formula; case; method; remark; threshold recoil energy [eV]; ratio of the threshold recoil energy to the frozen-atom removal energy
Si0.5Ge0.5(100)-(2×1) with one H per dimer atom plus 3.3 additional O per nm²; recoil ejection of SiHO from the surface, kick along the outward normal to the group SiHO as a whole with ligands that it shared with its neighbours, which has 1 Si-Ge, 1 Si-O and 1 O-Si bonds to the surface and whose Si lies 1.36 Å below the highest atom, 1.22 nm² cell at 0 K; r2SCAN molecular dynamics; "not checked against measurements; the threshold for a recoil of one of its atoms alone could be quite different"; 11.5; 1.19
initially clean Cu(111) with 4.6 O atoms added per nm²; recoil ejection of CuO from the surface, kick along the outward normal to the group CuO as a whole with ligands that it shared with its neighbours, which has 9 Cu-Cu and 2 O-Cu bonds to the surface and whose Cu lies 1.10 Å below the highest atom, 0.66 nm² cell at 0 K; r2SCAN molecular dynamics; "this method missed its lab check on differences between elements' cohesive energies; the threshold for a recoil of one of its atoms alone could be quite different"; 7.75; 1.22
Si(110):H (1 H per top Si) + 3.2 HCl/nm²; recoil ejection of SiHCl2 from the surface, kick along the outward normal to the group SiHCl2 as a whole, which has 1 Si-Si bond to the surface and whose Si lies 1.43 Å below the highest atom, 1.25 nm² cell at 0 K; r2SCAN molecular dynamics; "this method missed its lab check on differences between elements' cohesive energies; the threshold for a recoil of one of its atoms alone could be quite different"; 4.95; 1.72
amorphous HfO2 with 6.7 OH per nm², then with OH replaced by Br at 0.8 per nm²; recoil ejection of Br from the surface, kick along the outward normal to the Br atom, which has 1 Br-Hf bond to the surface and is outermost, 1.19 nm² cell at 0 K; r2SCAN molecular dynamics; "not checked against measurements; it probably comes clear as an ion, and the cost of making it neutral is counted; a learned potential made the glass"; 5.69; 1.08
HF-dosed α-cristobalite SiO2(101) (4.9 nm⁻² HF on a surface with 4.9 nm⁻² F); recoil ejection of HF from the surface, kick along the outward normal to the group HF as a whole, which has no covalent bonds to the surface and whose F lies 1.21 Å below the highest atom, 1.63 nm² cell at 0 K; r2SCAN molecular dynamics; "not checked against measurements; may be off, as the trajectory didn't conserve energy well; the threshold for a recoil of one of its atoms alone could be quite different"; 1.09; 0.99
bare NiSi(010), in the setting Pnma, whose b is the shortest axis; recoil ejection of Si from the surface, kick along the outward normal to the Si atom, which has 4 Si-Ni and 1 Si-Si bonds to the surface and lies 0.01 Å below the highest atom, 1.13 nm² cell at 0 K; r2SCAN molecular dynamics; "not checked against measurements; a weaker kick sends it skimming sideways, and might free it in the end"; 7.02; 1.14